Computed values

With rev-vdW-DF2, we obtain for Sn3SiC6 in R3m, rhombohedral a formation energy of 1.2 eV/atom.

With GGA-PBEsol, we obtain for Bi2CoZr3Hf3 in P-62m, hexagonal a formation energy of -0.4 eV/atom.

Calculations on Ni4TaZrTe6 in Pm, monoclinic with OFR2 (remark: doubtful: it includes the strain energy of another functional's geometry) yield a formation energy of -0.5 eV/atom.

Calculations on H4Pb2CuO4Cl2 in P4mm with SCAN (remark: doubtful: it includes the strain energy of another functional's geometry) yield a formation energy of -1.2 eV/atom.

With optPBE-vdW, we obtain for Hf3PN in Cmcm, orthorhombic a formation energy of -1.4 eV/atom.

With PET-OMAD-S+D3(BJ) (machine-learned potential), we obtain for PtHf3Se8 in P1, triclinic (P1 atomic arrangement) (remark: doubtful: a label or description may not fit the structure that was computed) a formation energy of -1.0 eV/atom.

With HSE, we obtain for W2TiHfSi4 in Pmmm, orthorhombic a formation energy of -0.2 eV/atom.

With r2SCAN+D4, we obtain for C14H18Br2I2N2 in P-1, triclinic a formation energy of -0.2 eV/atom.

Calculations on Pb4Au3Ba2As in P-4m2, tetragonal with r²SCAN yield a formation energy of -0.5 eV/atom.

Calculations on Al7CaSr2 in P-4m2, tetragonal with r²SCAN yield a formation energy of -0.2 eV/atom.

With r²SCAN, we obtain for Sn2TaZr3 in P-3m1, trigonal a formation energy of -0.4 eV/atom.

Calculations on Sr6AgIn in I4/mmm with r²SCAN yield a formation energy of -0.2 eV/atom.

Calculations on La3Cu4Ge4 in I-43m with SevenNet-l3i5 (machine-learned potential) yield a formation energy of -0.5 eV/atom.

With PET-OMat-S (machine-learned potential), we obtain for Ge4SSeTe2 in C2/m, monoclinic a formation energy of -0.1 eV/atom.

Calculations on Cs4Ge2Cl4IBr3 in Amm2, orthorhombic with HSE (remark: doubtful: it includes the strain energy of another functional's geometry) yield a formation energy of -1.5 eV/atom.

With LDA, we obtain for PbSe2 in Pbcn, orthorhombic (remark: doubtful: it includes the strain energy of another functional's geometry) a formation energy of -0.2 eV/atom.